crystal & symmetry & functional & magnetic moment [Bohr magnetons per atom] \\
\hline
In7Te10 & R32 & HSE06+D3 & 0.00 \\
Hg4Te2SeS & I-42m, tetragonal & r²SCAN+rVV10 & 0.00 \\